First-principles data

DFT-r2SCAN run on Fe₅Co₂P (I4/mmm) finished: E_form = -0.10 eV/atom